Calculated properties

Formula; Symmetry; Case; Functional; Remark; Distance from the Ar atom to its nearest neighbour, Hf (charge +2) [Å]
ordered Hf0.5Zr0.5O2; #4; Ar interstitial defect, ordered alloy; HSE06 hybrid DFT; "the guest may have taken a host atom's site; this charge state isn't settled"; 2.44